Calculated properties

* SiHOC(CH3)(CHC(CH3)(O))_ad → acac_ad + SiH_ad on CoSi2(111) (Si termination), acac: acetylacetonate: harmonic transition-state theory on RPBE//rev-vdW-DF2 (remark: the barrier may be too low, as DFT didn't follow the whole path) log10(kf/s⁻¹) at 200 °C 1.8, log10(kf/s⁻¹) at 300 °C 3.8, log10(kf/s⁻¹) at 400 °C 5.2, log10 of the backward rate constant in site⁻¹ s⁻¹ at 300 °C and unit coverages -0.1
* bare Si(100), with buckled dimers (p(2×2)), C atom (bonded to H and 2 C; one of 4 alike) of intact adsorbed MgCp2, coverage 0.85 per nm²: r²SCAN ΔSCF on r²SCAN+rVV10 geometries (remark: not checked against measurements; partly dissociated, with a bond stretched by over 18%; less sure, as electrons probably drifted into a level that the hole pulls down) C 1s binding energy minus that of C bonded to H, 2 C and Mg in gaseous MgCp2 -0.63 eV, final-state (screening) part of the C 1s shift (relative to C bonded to H, 2 C and Mg in gaseous MgCp2) -2.23 eV
* complexation of aqueous [Ti(OH)4(H2O)2] by C8H6O4 to form [Ti(C8H5O4)(OH)3(H2O)2] with loss of H2O, ligand, in any protonation state: phthalate: ωB97M-V/SMD//B3LYP-D4 with 12 explicit outer waters (remark: not checked against measurements, and ωB97M-V/SMD's mean absolute error on binding constants is 1.8 log units) log K value for the reaction at 25 °C 8.4, ΔrG⦵(25 °C) -47.9 kJ/mol
* amorphous In-Ga-Zn oxide (In:Ga:Zn = 1:3:6), O atom (bonded to 3 Zn; 2.74 Å from the defect) at an O vacancy holding one H (charge -1; as H on metal; the missing O was bonded to 1 Ga and 3 Zn; nearest metals Ga at 1.7 Å, Zn at 2.0 Å, Zn at 2.7 Å, Zn at 3.1 Å and Zn at 3.2 Å): HSE06 on r²SCAN geometries (remark: such values missed their lab check; a learned potential made the glass; it may ionize in a larger cell; metals trap two of the electrons, and in HSE06 such forms are almost never as stable as charge +1) ¹⁷O quadrupole coupling C_Q (eQV_zz/h) 3.64 MHz
* gas-phase bond cleavage in TaCl2⁻ yielding TaCl + Cl⁻: ωB97M-V//ωB97X-D3(BJ) (remark: not checked against measurements; includes a large, rough spin-orbit shift; a ground state's spin is unsure) dissociation energy at 0 K 3.03 eV
* LiF(100) surface, reaction Li* + F* + HCOOH(g) → Li vacancy + Li(HCOO)(g) + HF(g) at a top Li atom (originally bonded to 5 F), 1.18 nm² cell: ωB97M-V//r²SCAN+rVV10 (remark: r2SCAN+rVV10 missed its lab check on which materials etch) total reaction energy per atom removed 3.65 eV
* polar orthorhombic (Pca21) HfO2 with Er on 12.5% of the cation sites and compensating vacancies on 3.12% of the O sites, stress-free, one quasi-random Hf28Er4O62 cell, lowest unconstrained path found for polarization reversal in 32 formula units: HSE06 on r²SCAN+rVV10 geometries (remark: 4f levels left out) computed bandgap energy (at the transition state) 5.7 eV
* bare α-Al2O3(0001), surface O atom (bonded to 3 Al, and to In of the adsorbate; 0.2 Å below the adsorbate-free surface's top heavy atom; one of 3 alike) beside reacted InMe3 (split into CH3In (on O) and 2 × CH3 (on Al)), coverage 0.73 per nm²: PBEsol ΔSCF on r²SCAN+rVV10 geometries (remark: its lab check passed, but had no case like this; other products may be lower) O 1s XPS peak position on a binding-energy scale zeroed at the adsorbate-free surface's vacuum level and calibrated with one measured line 535.96 eV, oxygen 1s core-electron binding energy shift (ΔCEBE) from the same level in the substrate 0.49 eV
* vapor-phase ligand metathesis of Ga(CH3)3 with AlH(CH3)2 giving GaH(CH3)2 and Al(CH3)3: PBE0-D3(BJ)//ωB97X-D3(BJ) (remark: not checked against measurements) ΔH_rxn at 298 K -12.0 kJ/mol
* atom of cobalt in place of silicon at the coincidence boundary between the Si-terminated (111) face of CoSi2 and (0001)-oriented β-Si3N4, one antisite atom per 0.49 nm², matched at 4:1 surface cells, rotated by 0°, Si3N4 strained by -1.2% and -1.2%: r2SCAN (remark: not checked against measurements; an idealized interface, with no sites tried inside the Si3N4; the fracture surfaces are metastable) fracture-surface segregation energy of an antisite atom in CoSi2, from a bulk substitutional site to the CoSi2 fracture surface, negative if bound -0.86 eV
* clean RuAl(110) surface, O atom (bonded to Mo, and to Al and 2 Ru of the surface) of intact adsorbed MoOCl4, coverage 1.00 per nm²: r²SCAN ΔSCF on r²SCAN+rVV10 geometries (remark: not checked against measurements; at best metastable, as a reacted form is lower) O 1s binding energy shift relative to O bonded to Mo in gas-phase MoOCl4 (work function of the adsorbate-free surface added) -3.25 eV, initial-state O 1s chemical shift referenced to Mo-bonded O in the free MoOCl4 molecule, after adding the surface's pre-adsorption work function -0.85 eV, final-state component ΔE_final of the O 1s shift from O bonded to Mo in MoOCl4 gas, after addition of the work function of the surface without adsorbate -2.40 eV
* amorphous HfO2 with 6.7 OH per nm², reaction [C4H4N]* + HfCl4 → Cl* + [C4H4N]HfCl3 at a full inhibitor layer of pyrrole (bound by pyrrole + OH* → C4H4N* + H2O; 3.3 per nm²), 1.19 nm² cell: optB88-vdW//r²SCAN+rVV10 (remark: not checked against measurements; one patch of a glass that a learned potential made; other bonds change too) energy of the separated products relative to the separated reactants 0.06 eV
* cubic aluminum arsenide, antimony at the aluminum position, neutral, 1e20 defects/cm³, 300 K, relaxation-time approximation: r²SCAN + T-matrix and Boltzmann transport (remark: this method missed its lab check) phonon frequency f_50 at 50% of the accumulated κph 2.8 THz, Λph at 50% cumulative κph 69 nm
* oxygen vacancy close to the interface between amorphous Al2O3 and (-201) β-Ga2O3, 3.3 Å into the β-Ga2O3 from interface 1, total charge 0, reaction: the O vacancy + H2 → 2 H on its cations: r2SCAN (remark: one path at one site in one model; not checked against measurements) final-state energy, EFS, with the bare neutral site and H2 in the gas phase as the energy zero 0.60 eV
* the reaction ZnCl* → Zn* + Cl* on Co(0001): harmonic transition-state theory on RPBE//rev-vdW-DF2 (remark: no saddle was found on the path) log10(kf/s⁻¹) at 200 °C 7.4, log10(kf/s⁻¹) at 300 °C 8.4, log10(kf/s⁻¹) at 400 °C 9.2, log10 of the backward rate constant in site⁻¹ s⁻¹ at 300 °C and unit coverages 10.6
* CH3NH2 adsorbate on an ε-TaN(10-11) slab with N termination: rev-vdW-DF2 (remark: this method missed its lab check) adsorption energy, with more negative values meaning stronger binding -1.88 eV, formation energy relative to CH4(g), NH3(g) and H2(g) -0.85 eV
* amorphous indium-gallium oxide (1:1 In:Ga), O atom (bonded to 2 In and 2 Ga; 3.50 Å from the defect) at an O vacancy holding one H (charge +1; as H on metal; the missing O was bonded to 3 In and 1 Ga; nearest metals Ga at 1.8 Å, In at 2.3 Å, In at 2.4 Å, Ga at 3.2 Å and In at 3.3 Å): HSE06 on r²SCAN geometries (remark: such values missed their lab check; a learned potential made the glass) ¹⁷O quadrupole coupling C_Q (eQV_zz/h) 4.09 MHz
* cubic boron arsenide in No. 216, interstitial hydrogen atom, in the lowest form on its migration path: r2SCAN (remark: not checked against measurements) minimum principal component of the elastic dipole tensor, charge state +1, Fermi level at the valence band maximum (positive for expansion) 4.2 eV, intermediate principal component of the defect elastic dipole in charge state +1, Fermi energy at the valence-band maximum, positive for a defect that expands the host 4.3 eV, largest principal elastic dipole component, q = +1, Fermi level referenced to and set at the VBM (positive sign for lattice dilation) 13.4 eV
* Be-doped wurtzite Al0.67Sc0.33N with 12.5% cation substitution and compensating N vacancies on 4.17% of N sites, stress-free, one quasi-random Al26Sc16Be6N46 cell: HSE06 (remark: the same calculation in r2SCAN+rVV10 missed its lab check) in-plane optical dielectric constant (perpendicular to c) 4.78, high-frequency dielectric constant parallel to the c axis 5.04
* wz-GaN with a cation-site Gd concentration of 33.3%, (0001) film at -3% biaxial strain, one quasi-random Ga32Gd16N48 cell: r²SCAN+rVV10 average Bader charge per Ga atom 1.62 e, average Bader charge per Gd atom 1.86 e, average Bader charge per N atom -1.70 e
* Σ59 (553)[1-10] symmetric tilt grain boundary in diamond-cubic C: r2SCAN (remark: not checked against measurements) σGB (grain boundary energy) 2.273 J/m2, GB excess volume per unit area 0.16 Å
* SiO2 in P3121, α-quartz structure, in hydrostatic tension: r2SCAN (remark: the structure may change to another form before the highest stress; past the peak, where the crystal may have given way) length of the most stretched Si–O bond at 19% mean linear strain 1.913 Å
* clean ruthenium (0001) surface, reaction RuO4 → RuO3* + O* at a full inhibitor layer of hexanethiol (bound by HexSH → C6H13S* + ½ H2; 5.7 per nm²), 1.57 nm² cell: optB88-vdW//r²SCAN+rVV10 (remark: not checked against measurements; other bonds change too; the inhibitors move aside, over an unknown barrier) reaction energy from the separated reactants to the adsorbed products -2.93 eV
* an adlayer of SiF on Ru/Si-terminated CsCl-type RuSi(110), 0.97 nm² cell: RPBE//rev-vdW-DF2 (remark: not checked against measurements; the surface itself rearranges) E_f/adsorbate (mean) at 9.3 per nm², gas references HF, SiH4 and H2 -1.06 eV, E_f/adsorbate (mean) at 10.3 per nm², gas references HF, SiH4 and H2 -1.02 eV, E_f/adsorbate (mean) at 12.3 per nm², gas references HF, SiH4 and H2 -0.77 eV
* InGaZnO4 in P2/m, vacancy of O next to a vacancy of Zn, with its cations ordered, on the O site with 2 Ga + 2 Zn neighbours at a mean 1.99 Å, net spin 0 μB at charge +2 and 1 μB at charge +1, in a metastable form at charge +2: HSE06 (remark: may be a broken-symmetry spin state; one charge is never the lowest (negative U)) ε(+2/+1) − Ev 0.34 eV, Ec − ε(+2/+1) 2.68 eV
* amorphous gallium-zinc oxide (5:1 Ga:Zn), O atom (bonded to 2 Ga and 1 Zn; 3.28 Å from the defect) at an O vacancy (charge +2; the missing O was bonded to 3 Ga; nearest metals Ga at 2.3 Å, Ga at 2.3 Å, Ga at 2.6 Å, Ga at 2.8 Å and Ga at 3.5 Å): HSE06 on r²SCAN geometries (remark: such values missed their lab check; a learned potential made the glass) ¹⁷O quadrupole coupling C_Q (eQV_zz/h) 5.07 MHz
* TaNi3 in No. 11, r2SCAN structure, axes a < b < c: LAK + Boltzmann transport with a constant relaxation time (remark: the same calculation in r2SCAN missed its lab check on Hall coefficients for a constant mean free path; the mean Hall coefficient's sign depends on the scattering that is assumed; so anisotropic that a polycrystal's value can lie far from the mean) direction-averaged ordinary low-field Hall coefficient RH at 295 K (negative for electrons) 3.13 ×10⁻¹⁰ m³/C
* the gas-phase dissociative electron attachment e⁻ + SiMe(OH)2 → SiMe(OH)⁻ + OH: ωB97M-V//ωB97X-D3(BJ) (remark: not checked against measurements) thermodynamic threshold energy at 0 K 3.84 eV
* Sc3RuC4 in No. 12, r2SCAN structure, axes b < c < a: r²SCAN + spin-orbit coupling mean Fermi velocity vF 4.15 ×10⁵ m/s
* monoclinic ZrO2 (P21/c) with 3.12% of its metal sites occupied by Ge and 3.12% of its O sites empty, the vacancies being uncompensated, stress-free, one quasi-random Zr31GeO62 cell: HSE06 on r²SCAN+rVV10 geometries (remark: not checked against measurements) total energy relative to the ferroelectric orthorhombic phase (Pca21) -52.1 meV per formula unit
* the aqueous equilibrium [WO(O2)(OH)2(H2O)2] ⇌ [WO2(O2)(OH)]⁻ + 2 H2O + H⁺, ligand, in any protonation state: peroxide: ωB97M-V/SMD//B3LYP-D4 with 12 explicit outer waters plus a DLPNO-CCSD(T) correction found without them (remark: the same calculation in ωB97M-V/SMD missed its lab check; the method's mean absolute error on like measurements is 1.9 log units) ionisation constant pKa at 25 °C 4.3
* 4H-silicon carbide, gold at the silicon position, on the hexagonal site of Si, net spin 2 μB at charge -1 and 1 μB at charge -2: r2SCAN (remark: this method missed its lab check) ε(−1/−2) − Ev 1.82 eV, Ec − ε(−1/−2) 0.78 eV